With r2SCAN+rVV10, we obtain for HfCl4 adsorbed on a full inhibitor layer of aniline (bound by aniline → C6H6N* + ½ H2; 2.0 per nm²), less one molecule per cell, on bare Co(0001) (1.47 nm² cell) a shortest distance from the molecule's Cl to the surface's Co of 2.47 Å, a shortest distance from the molecule's Hf to the surface's Co of 2.38 Å, a Hf height of the precursor above the pristine layer's top heavy atom of 0.0 Å and a Bader net charge of the adsorbate of -0.63 e.

Calculations on the reaction Hf(NMe2)4 → C8H23HfN4* + H* (by C-H scission; Hf(NMe2)4 = tetrakis(dimethylamido)hafnium) at a full inhibitor layer of benzotriazole (bound by benzotriazole → C6H5N3*; 1.9 per nm²) on bare Ru(0001) (1.57 nm² cell) with r2SCAN+rVV10 (remark: not checked against measurements) yield a ΔETS (vs. separated reactants) of -0.58 eV, a barrier height measured from the adsorbed state of 0.83 eV, a ΔE‡ shift of the TS level by the inhibitor (inhibited − uninhibited, best site on each) of 3.00 eV and a reaction energy with the products still adsorbed, referenced to the separated reactants of -1.25 eV.

With optB88-vdW on rev-vdW-DF2 geometries, we obtain for an ordered monolayer of the phosphonic acid C6H6F9O3P (R-PO(OH)2 → RPO3H* + ½ H2, R = 1H,1H,2H,2H-perfluorohexyl) on clean Cu(111) (3.64 molecules per square nanometre, with 2 in the computational cell) (remark: not checked against measurements) a ΔE_rxn per molecule (vs uncoated surface + gas, negative if favourable) of -2.04 eV.

With transition-state theory on r2SCAN+rVV10 (no better than guessing on published processes), we obtain for the initial uptake of HfCl4 with no inhibitor on W(110), with half a layer of O in threefold hollows (2×1) versus amorphous SiO2 with 4.1 OH per nm² (p_precursor = 10 Pa) (remark: this method missed its lab check on sticking probabilities; first steps on ideal surfaces, not a film's selectivity; one patch of a glass that a learned potential made; the slab has a lower form; this approach missed its lab check on selectivity; uptake on O-covered W may be too high) a log10 of the uptake rate on O-covered W over that on SiO2 (150 °C) of 0.0, a log10 of the uptake rate on O-covered W over that on SiO2 (250 °C) of 0.0 and a log10 of the uptake rate on O-covered W over that on SiO2 (350 °C) of 0.0.

With PBE0-D3(BJ), we obtain for the gas-phase reaction SnH3(tBu) → SnH2 + isobutane an absolute value of the TS imaginary frequency of 935 cm⁻¹, a Sn-H distance of the breaking bond at the TS of 1.691 Å, a Sn-C distance of the breaking bond at the TS of 2.620 Å and an interatomic distance between carbon and hydrogen in the transition state, for the bond that forms of 1.888 Å.

With r2SCAN+rVV10, we obtain for ZnMe2 adsorbed on fluorinated monoclinic HfO2(-111), with 18.3 F per nm² (molecularly adsorbed at 0.76 per nm²) (remark: not checked against measurements; the surface is metastable, as it has a lower form) an electronic adsorption energy ΔE_ads, exothermic negative of -0.46 eV.

Calculations on a recoil event initiated on the nitrogen sublattice of Si3N4 (β-Si3N4 structure, PKA off the threefold axes with 3 Si neighbors, 182-atom supercell, 0 K, recoil away from one neighbor at ~3° to that bond axis, 54° from the direction to a bonded neighbor, 93° from the c axis, impact parameter 0.2 Å with the N atom 4.2 Å ahead, single trajectory, PKA energy 20.6 eV) with r2SCAN molecular dynamics yield a kinetic energy of the primary knock-on atom at 25.78 fs of 1.54 eV, a kinetic energy of the primary knock-on atom at 38.85 fs of 2.20 eV, a kinetic energy of the primary knock-on atom at 59.57 fs of 0.25 eV, a kinetic energy of the primary knock-on atom at 87.08 fs of 0.21 eV, a kinetic energy of the primary knock-on atom at 132.52 fs of 0.16 eV and a kinetic energy of the primary knock-on atom at 195.56 fs of 0.03 eV.

Calculations on RhF* dissociation to Rh* and F* on the Rh(111) surface with RPBE//rev-vdW-DF2 (remark: this method puts whole depositions too far uphill) yield a reaction energy E_rxn, non-interacting separate adsorbates of 0.81 eV.